GGA-PBEsol predicts that InAl2NAs2 (No. 8) has a lowest zone-center optical phonon frequency (negative if imaginary) of 61.03 cm⁻¹.
LDA (VWN) predicts that Sr2SnPbSi (No. 6) (ε_biax = +2.4% in the (010) plane) has a DOS within ~0.2 eV of EF of 0.520 states/eV per atom.